Calculated properties

- Ba3Zr2TaO9 [P-3m1], Cl substituting for O (next to 2 Zr), 1 in 18: DFT-PBEsol substitution energy 4.1 eV
- G-phase Al₁₂Mn, point defect Sn_Al, 1 out of 24: optPBE-vdW (remark: doubtful: it includes the strain energy of another functional's geometry) substitution energy 0.8 eV
- MgCdZn2Se4 [I-42m], P substituting for Se, 1 in 16: DFT-HSE06 (remark: doubtful: it includes the strain energy of another functional's geometry) substitution energy 2.8 eV
- monoclinic Ba₁₁Sr₃ [C2/m], point defect Ca_Sr (12-fold site), 1 out of 6: DFT-PBEsol substitution energy 0.1 eV
- hexagonal La₄Si₅Zn₃ [P-6m2], point defect Al_Zn (site 2 of 2), 1 out of 9: DFT-HSE06 (remark: doubtful) substitution energy -0.2 eV
- NiAs-type NbS, point defect Te_S, 1 out of 18: DFT-HSE06 substitution energy 2.4 eV
- Cu2HgGeS3Se [Cm], As substituting for Se, 1 in 4: DFT-PBEsol substitution energy 0.9 eV
- Ir3Co [C2/m], Pt substituting for Ir (next to 3 Co and 9 Ir), 1 in 27: DFT-r2SCAN (remark: doubtful: it includes the strain energy of another functional's geometry) substitution energy 0.0 eV